Crystal & Symmetry & Functional & Result \\
\hline
N2AsF5 & P1, triclinic & r2SCAN+rVV10 & electron effective mass m* 1.70 m₀ \\
Ga2Mg3Ba4 & C2/m, monoclinic & DFT-r2SCAN & average net Bader charge per Ba atom 0.90 e; average net Bader charge per Mg atom 0.31 e; average net Bader charge per Ga atom -2.26 e \\
Ir9Sc2Sr & R-3m, rhombohedral & DFT-r2SCAN & mean atoms-in-molecules (AIM) basin volume for Sr 15.3 Å^3; mean atoms-in-molecules (AIM) basin volume for Sc 10.9 Å^3; mean atoms-in-molecules (AIM) basin volume for Ir 18.7 Å^3 \\
RbCuHfSe2S & Cmcm & r2SCAN shifted to the HSE06 gap & theoretical excess of the optical onset over the energy gap 0.05 eV; photon energy at which the direct absorption coefficient reaches 10 μm⁻¹ 2.55 eV; α at 589 nm (direct transitions only) 4.0 per μm; ideal PCE at 0.5 μm absorber thickness (direct transitions only) 31.2 % \\
Y2RuSi & P21/m & DFT-r2SCAN & Ru-site Vzz -10.2 ×10²¹ V/m²; Ru-site field-gradient asymmetry parameter 0.65; magnitude of e²qQ/h at the Ru site 113 MHz; highest-frequency Ru NQR line 31.7 MHz; Si-site Vzz 0.71 ×10²¹ V/m²; Si-site field-gradient asymmetry parameter 0.88 \\
Cr2BiCsO8 & C2/m, monoclinic & DFT-r2SCAN & average net Bader charge per Cs atom 0.93 e; average net Bader charge per Bi atom 2.17 e; average net Bader charge per Cr atom 2.19 e; average net Bader charge per O atom -0.93 e \\
HfYb2H8 & Imm2, orthorhombic & DFT-r2SCAN & me*[001] 0.91 m₀; me*[100] 1.4 m₀; electron effective mass along the b axis 2.5 m₀ \\
C16H18BrNO4 & P21, monoclinic & r2SCAN+rVV10 & N 2p electron count per atom (filled states) 1.9; occupied N 2p band centre relative to the VBM -7.69 eV; Br 4p electron count per atom (filled states) 5.1; occupied Br 4p band centre relative to the VBM -2.08 eV \\
anti-post-perovskite V3PN & - & DFT-r2SCAN & C44 83.0 GPa; C55 171 GPa; C66 163 GPa \\
W2CeTlO8 & C2/c, monoclinic & r2SCAN+U & NN W–O separation 1.79 angstrom; NN Ce–O separation 2.40 angstrom; NN Tl–O separation 2.87 angstrom \\
AuBiF6 & P41212, tetragonal & DFT-r2SCAN & energy above the hull (EAH) 0.0 meV per atom; cohesive energy per atom 3.27 eV per atom; density 6.68 g/cm³; energy of formation including the spin-orbit interaction -1.840 eV per atom \\
Bi4O5F2 & P-1 & DFT-r2SCAN & Bi 6s electron count per atom (filled states) 1.7; occupied Bi 6s band centre relative to the VBM -8.56 eV; Bi 6p electron count per atom (filled states) 1.3; occupied Bi 6p band centre relative to the VBM -3.74 eV; O 2p electron count per atom (filled states) 5.0; occupied O 2p band centre relative to the VBM -2.58 eV \\